Simulation summary

At the r2SCAN+rVV10 level, C<sub>10</sub>H<sub>24</sub>GaN<sub>3</sub> (P-1) shows a mean Bader basin volume (N) of 10.1 Å³, a mean Bader basin volume (H) of 6.7 Å³, a mean Bader basin volume (Ga) of 11.4 Å³ and a mean Bader basin volume (C) of 8.9 Å³. According to r²SCAN, Sr<sub>3</sub>Rh<sub>4</sub>Ga<sub>2</sub> (C2/m) has a mean Bader basin volume (Sr) of 19.9 Å³, a mean Bader basin volume (Rh) of 25.3 Å³ and a mean Bader basin volume (Ga) of 19.5 Å³. At the r²SCAN level, Mo4ZnGeC2 (P-6m2) shows a mean Bader basin volume (Mo) of 13.7 Å³, a mean Bader basin volume (Zn) of 15.9 Å³, a mean Bader basin volume (Ge) of 16.7 Å³ and a mean Bader basin volume (C) of 9.3 Å³. According to r²SCAN, CsReOF<sub>6</sub> (P2<sub>1</sub>/c) has a mean Bader basin volume (Cs) of 36.1 Å³, a mean Bader basin volume (Re) of 8.0 Å³, a mean Bader basin volume (O) of 16.4 Å³ and a mean Bader basin volume (F) of 15.0 Å³. According to r2SCAN+rVV10, C18H12F2O6 (P21/c) has a mean Bader basin volume (C) of 9.5 Å³, a mean Bader basin volume (H) of 5.9 Å³, a mean Bader basin volume (O) of 15.0 Å³ and a mean Bader basin volume (F) of 16.0 Å³. At the r2SCAN+rVV10 level, C<sub>14</sub>H<sub>18</sub>Cl<sub>2</sub>N<sub>2</sub>PdS<sub>2</sub> (P2<sub>1</sub>/c) shows a mean Bader basin volume (N) of 11.5 Å³, a mean Bader basin volume (H) of 5.9 Å³, a mean Bader basin volume (Pd) of 18.3 Å³, a mean Bader basin volume (C) of 10.5 Å³, a mean Bader basin volume (S) of 26.9 Å³ and a mean Bader basin volume (Cl) of 30.1 Å³. According to r²SCAN, LaY<sub>3</sub>P<sub>4</sub> (Cmmm) has a mean Bader basin volume (La) of 21.1 Å³, a mean Bader basin volume (Y) of 15.4 Å³ and a mean Bader basin volume (P) of 31.6 Å³. At the r2SCAN+U level, Mg3Co3(AsO4)4 (P21/c) shows a mean Bader basin volume (Mg) of 5.0 Å³, a mean Bader basin volume (Co) of 10.6 Å³, a mean Bader basin volume (As) of 7.6 Å³ and a mean Bader basin volume (O) of 14.9 Å³. At the r2SCAN+rVV10 level, C<sub>5</sub>H<sub>7</sub>Cl<sub>2</sub>N<sub>5</sub> (Pnma) shows a mean Bader basin volume (C) of 6.9 Å³, a mean Bader basin volume (H) of 3.2 Å³, a mean Bader basin volume (N) of 14.8 Å³ and a mean Bader basin volume (Cl) of 33.9 Å³. At the r2SCAN+rVV10 level, BiPdScSe3 (P21/m) shows a mean Bader basin volume (Bi) of 23.2 Å³, a mean Bader basin volume (Pd) of 17.0 Å³, a mean Bader basin volume (Sc) of 10.7 Å³ and a mean Bader basin volume (Se) of 28.6 Å³. At the r²SCAN level, SrMgPdSi<sub>2</sub> (I-4m2) shows a mean Bader basin volume (Sr) of 18.0 Å³, a mean Bader basin volume (Mg) of 6.1 Å³, a mean Bader basin volume (Pd) of 24.5 Å³ and a mean Bader basin volume (Si) of 25.1 Å³. According to r²SCAN, Sc<sub>2</sub>RhGa<sub>2</sub> (C2/m) has a mean Bader basin volume (Sc) of 12.0 Å³, a mean Bader basin volume (Rh) of 23.8 Å³ and a mean Bader basin volume (Ga) of 21.9 Å³. At the r²SCAN level, DyPdTl (P-62m) shows a mean Bader basin volume (Dy) of 17.2 Å³, a mean Bader basin volume (Pd) of 23.1 Å³ and a mean Bader basin volume (Tl) of 25.4 Å³. According to r²SCAN, Ca<sub>2</sub>Ag<sub>4</sub>In<sub>3</sub> (P-3m1) has a mean Bader basin volume (Ca) of 13.6 Å³, a mean Bader basin volume (Ag) of 24.0 Å³ and a mean Bader basin volume (In) of 25.1 Å³. At the r²SCAN level, Y<sub>6</sub>PS<sub>5</sub> (C2/m) shows a mean Bader basin volume (Y) of 15.2 Å³, a mean Bader basin volume (P) of 29.4 Å³ and a mean Bader basin volume (S) of 27.3 Å³. According to r²SCAN, BaMgAg2In2 (P-3m1) has a mean Bader basin volume (Ba) of 31.2 Å³, a mean Bader basin volume (Mg) of 7.4 Å³, a mean Bader basin volume (Ag) of 29.4 Å³ and a mean Bader basin volume (In) of 31.2 Å³. According to r2SCAN+rVV10, palladium diselenide (PdSe<sub>2</sub>) (R-3m) has a mean Bader basin volume (Pd) of 15.5 Å³ and a mean Bader basin volume (Se) of 23.7 Å³. According to r²SCAN, SrMgPd<sub>5</sub>P<sub>2</sub> (P4/mmm) has a mean Bader basin volume (Sr) of 15.9 Å³, a mean Bader basin volume (Mg) of 5.7 Å³, a mean Bader basin volume (Pd) of 18.5 Å³ and a mean Bader basin volume (P) of 16.4 Å³. According to r2SCAN+rVV10, BaPb<sub>2</sub>SnS<sub>4</sub> (Imma) has a mean Bader basin volume (Ba) of 25.5 Å³, a mean Bader basin volume (Pb) of 25.1 Å³, a mean Bader basin volume (Sn) of 24.1 Å³ and a mean Bader basin volume (S) of 29.7 Å³. According to r²SCAN, BaNiPdAs<sub>2</sub> (I-4m2) has a mean Bader basin volume (Ba) of 26.5 Å³, a mean Bader basin volume (Ni) of 14.3 Å³, a mean Bader basin volume (Pd) of 19.0 Å³ and a mean Bader basin volume (As) of 23.7 Å³. According to r²SCAN, Y<sub>2</sub>Ni<sub>3</sub>P (Fmmm) has a mean Bader basin volume (Y) of 14.8 Å³, a mean Bader basin volume (Ni) of 17.3 Å³ and a mean Bader basin volume (P) of 20.5 Å³. At the r²SCAN level, VMo2Ge (P42/mmc) shows a mean Bader basin volume (V) of 11.1 Å³, a mean Bader basin volume (Mo) of 15.4 Å³ and a mean Bader basin volume (Ge) of 16.1 Å³. At the r2SCAN+U level, CsPuBr2Cl6 (No. 2) shows a mean Bader basin volume (Cs) of 39.0 Å³, a mean Bader basin volume (Pu) of 16.7 Å³, a mean Bader basin volume (Br) of 37.0 Å³ and a mean Bader basin volume (Cl) of 34.4 Å³. According to r²SCAN, Sc<sub>6</sub>PtAs<sub>2</sub>S<sub>3</sub> (C2/m) has a mean Bader basin volume (Sc) of 10.8 Å³, a mean Bader basin volume (Pt) of 30.3 Å³, a mean Bader basin volume (As) of 28.7 Å³ and a mean Bader basin volume (S) of 25.8 Å³. At the r²SCAN level, BaIrCuGa (R3m) shows a mean Bader basin volume (Ba) of 29.1 Å³, a mean Bader basin volume (Ir) of 27.1 Å³, a mean Bader basin volume (Cu) of 17.4 Å³ and a mean Bader basin volume (Ga) of 18.1 Å³. At the r²SCAN level, NbP<sub>3</sub>O<sub>9</sub> (Cc) shows a mean Bader basin volume (Nb) of 12.9 Å³, a mean Bader basin volume (P) of 2.9 Å³ and a mean Bader basin volume (O) of 16.7 Å³. According to r²SCAN, Mg<sub>2</sub>Ir<sub>2</sub>Ge (Immm) has a mean Bader basin volume (Mg) of 5.9 Å³, a mean Bader basin volume (Ir) of 28.4 Å³ and a mean Bader basin volume (Ge) of 16.6 Å³. At the r²SCAN level, AuCu3-type ThSn3 (Pm-3m) shows a mean Bader basin volume (Th) of 24.2 Å³ and a mean Bader basin volume (Sn) of 27.5 Å³. According to r²SCAN, CZSiS (Cu<sub>2</sub>ZnSiS<sub>4</sub>) (Pmn2<sub>1</sub>) has a mean Bader basin volume (Cu) of 13.6 Å³, a mean Bader basin volume (Zn) of 12.9 Å³, a mean Bader basin volume (Si) of 6.1 Å³ and a mean Bader basin volume (S) of 24.3 Å³. According to r²SCAN, Zr<sub>4</sub>CoPd (P4/mcc) has a mean Bader basin volume (Zr) of 18.4 Å³, a mean Bader basin volume (Co) of 19.3 Å³ and a mean Bader basin volume (Pd) of 22.4 Å³. According to r²SCAN, LaY3N4 (P2/c) has a mean Bader basin volume (La) of 18.6 Å³, a mean Bader basin volume (Y) of 13.4 Å³ and a mean Bader basin volume (N) of 16.6 Å³. According to r²SCAN, Cu<sub>2</sub>ZnF<sub>8</sub> (P2<sub>1</sub>/c) has a mean Bader basin volume (Cu) of 8.6 Å³, a mean Bader basin volume (Zn) of 8.3 Å³ and a mean Bader basin volume (F) of 13.3 Å³.